Formula, Space group, System, Method, Remark, Result
Sn-site P in free-standing 1T-SnS₂ single layer, -, -, r2SCAN+rVV10, such values missed their lab check, transition level above valence band (+2/+1) -0.80 eV; transition level below conduction band (+2/+1) 2.75 eV; transition level relative to the vacuum level (+2/+1) -7.91 eV; transition level above valence band (+1/0) 1.00 eV; transition level below conduction band (+1/0) 0.95 eV; transition level relative to the vacuum level (+1/0) -6.11 eV
4H-silicon carbide, -, "silicon self-interstitial, net spin 1 μB at charge +1 and 0 μB at charge 0", HISS, a lower state was found; one charge is never the lowest (negative U); this method missed its lab check, transition level above valence band (+1/0) 2.16 eV; transition level below conduction band (+1/0) 1.52 eV
substitutional Ta on the Mo site in freestanding 2H-MoSe₂ monolayer, -, -, rev-vdW-DF2, depends on the cell's size; such values missed their lab check, transition level above valence band (+1/0) -0.25 eV; transition level below conduction band (+1/0) 1.74 eV; transition level relative to the vacuum level (+1/0) -5.78 eV
(OH)_Se substitutional defect in an isolated InSe monolayer, -, -, dielectric-dependent range-separated hybrid r2SCAN, such values missed their lab check, transition level above valence band (+1/0) 2.07 eV; transition level below conduction band (+1/0) 1.11 eV; transition level relative to the vacuum level (+1/0) -4.88 eV; transition level above valence band (0/-1) 2.40 eV; transition level below conduction band (0/-1) 0.78 eV; transition level relative to the vacuum level (0/-1) -4.55 eV
alpha-quartz silica, -, "boron–phosphorus complex (B(Si)–P(Si)), in its lowest form at each charge", HSE06, its two charges lie on unlike sites or axes; not checked against measurements, transition level above valence band (+1/0) 0.67 eV; pressure coefficient of the transition level's height above the valence band (+1/0) 90 meV/GPa; pressure coefficient of the transition level's depth below the conduction band (+1/0) 15 meV/GPa
O interstitial in amorphous In-Ga-Zn-O (In:Ga:Zn = 1:1:2), -, "at a site where it rests at charge 0 as a peroxide ion, with O bonded to Ga at 1.97 Å, Ga at 2.05 Å, and O bonded to Ga at 1.92 Å, Zn at 1.95 Å", r²SCAN, "a learned potential made the glass; not checked against measurements, and a related check on crystals missed; one site in one model; includes a lasting rearrangement of the glass", transition level above valence band (0/-2) 0.73 eV
zinc-blende GeSi, "F4̄3m, #216", iron at an interstitial site, DD-RSH-CAM, a lower state may be missing; a less sure level; less sure for a partly filled d or f shell; a charge may not be stable; this method missed its lab check, transition level above valence band (+2/+1) 0.15 eV; transition level below conduction band (+2/+1) 0.86 eV
an adatom of H on free-standing monolayer GeSe (puckered), -, -, HSE06, such values missed their lab check, transition level above valence band (+1/-1) 0.99 eV; transition level below conduction band (+1/-1) 0.92 eV; transition level relative to the vacuum level (+1/-1) -4.12 eV
ZrO₂ (zirconia), "Pca2₁, #29", silver dopant on a zirconium site, r2SCAN with HSE06 band edges, less sure for a partly filled d or f shell; the host's gap may be too narrow, transition level above valence band (-2/-3) 2.91 eV; transition level below conduction band (-2/-3) 2.59 eV
V_Si in free-standing monolayer WSi₂N₄, -, -, rev-vdW-DF2, "a shallow level, mostly set by the cell's size; depends on the cell's size; such values missed their lab check", transition level above valence band (0/-1) 0.12 eV; transition level below conduction band (0/-1) 1.96 eV; transition level relative to the vacuum level (0/-1) -5.23 eV
W_ad on free-standing ML 2H-WS₂, -, -, r2SCAN+rVV10+SOC, the same atoms are lower as another defect; such values missed their lab check, transition level above valence band (+1/0) 0.30 eV; transition level below conduction band (+1/0) 1.41 eV; transition level relative to the vacuum level (+1/0) -5.42 eV; transition level above valence band (0/-1) 1.65 eV; transition level below conduction band (0/-1) 0.06 eV; transition level relative to the vacuum level (0/-1) -4.08 eV
B-tantalum pentoxide, -, argon at an interstitial site, r2SCAN with HSE06 band edges, a lower state may be missing; the carriers may be the host's own; the host's gap is unsure; the carriers probably lie mostly on the host's atoms; the guest may have taken a host atom's site, transition level above valence band (+3/0) 1.60 eV; transition level below conduction band (+3/0) 3.14 eV
theta-alumina, -, "aluminum vacancy, in its lowest form at each charge", DD-r2SCAN, not checked against measurements, transition level above valence band (-1/-2) 3.17 eV; pressure coefficient of the transition level's height above the valence band (-1/-2) 5 meV/GPa; pressure coefficient of the transition level's depth below the conduction band (-1/-2) 40 meV/GPa
cubic perovskite strontium titanate, -, hydrogen at an interstitial site, r2SCAN with HSE06 band edges + a hydrogenic model with r2SCAN's band mass, a lower state may be missing; the host's gap is unsure, transition level above valence band (+1/0) 3.33 eV; transition level below conduction band (+1/0) 0.00 eV
nitrogen atom replacing selenium in a free-standing GaSe monolayer, -, -, r2SCAN+rVV10, such values missed their lab check, transition level above valence band (+1/0) -0.17 eV; transition level below conduction band (+1/0) 2.76 eV; transition level relative to the vacuum level (+1/0) -6.25 eV; transition level above valence band (0/-1) 1.02 eV; transition level below conduction band (0/-1) 1.57 eV; transition level relative to the vacuum level (0/-1) -5.06 eV
beta-Si3N4, P63/m, "As on Si's site, in its lowest form at each charge", r²SCAN, not checked against measurements, transition level above valence band (+1/-1) 2.41 eV; pressure coefficient of the transition level's height above the valence band (+1/-1) 8 meV/GPa; pressure coefficient of the transition level's depth below the conduction band (+1/-1) 6 meV/GPa
nitrogen-on-oxygen substitutional defect in amorphous indium-gallium-zinc oxide (In:Ga:Zn molar ratio of 10:1:1), -, "at an O site originally bonded to Ga at 1.86 Å, In at 2.18 Å, In at 2.24 Å, In at 2.28 Å", HSE06, "a learned potential made the glass; not checked against measurements, and a related check on crystals missed; one site in one model", transition level above valence band (+1/-1) 1.25 eV
MgO, Fm-3m, interstitial Na, r2SCAN with HSE06 band edges + a hydrogenic model with r2SCAN's band mass, a lower state may be missing; the host's gap may be too narrow, transition level above valence band (+1/0) 6.49 eV; transition level below conduction band (+1/0) 0.05 eV
baddeleyite-type hafnium oxide, -, "gold dopant on a hafnium site, net spin 0 μB at charge +1 and 1 μB at charge 0, in a metastable form at charge 0", DD-r2SCAN, one charge is never the lowest (negative U), transition level above valence band (+1/0) 2.01 eV; transition level below conduction band (+1/0) 4.57 eV
Se-site C in free-standing 1T-ZrSe₂ single layer, -, -, r2SCAN+rVV10, depends on the cell's size; a carrier spreads over the cell; one charge is never the lowest in HSE06 (negative U); such values missed their lab check, transition level above valence band (+1/0) -0.11 eV; transition level below conduction band (+1/0) 0.95 eV; transition level relative to the vacuum level (+1/0) -6.10 eV
alpha-tellurium dioxide, "P4₁2₁2, #92", nitrogen at an interstitial site, HSE06, a lower state may be missing; the host's gap may be too narrow; this method missed its lab check, transition level above valence band (+3/0) 1.68 eV; transition level below conduction band (+3/0) 2.53 eV
B₄C (boron carbide), "Cm, #8", molybdenum at an interstitial site, G₀W₀@r2SCAN + r2SCAN relaxation energies, a lower state may be missing; less sure for a partly filled d or f shell; an unsure finite-size correction; a charge may not be stable; the host's gap may be too narrow; not converged with the cell's size; not checked against measurements, transition level above valence band (+2/+1) 1.37 eV
HfSiO4, I41/amd, "vacancy of O next to a vacancy of O, in its lowest form at each charge", HSE06, its two charges lie on unlike sites or axes; not checked against measurements, transition level above valence band (+4/+2) 3.35 eV
an adatom of S on free-standing monolayer MoS2 (2H) under 2% biaxial compression, -, -, dielectric-dependent range-separated hybrid r2SCAN, such values missed their lab check, transition level above valence band (0/-1) 2.81 eV; transition level below conduction band (0/-1) 0.20 eV; transition level relative to the vacuum level (0/-1) -3.76 eV